r²SCAN run on Co1 La2 Rh1 Si6 [No. 38] finished: average bond length from Rh to its 5 closest atoms = 2.401 Å
GGA-PBEsol run on Ga6 La2 Pt1 Rh1 [No. 38] finished: average bond length from Rh to its 5 closest atoms = 2.449 Å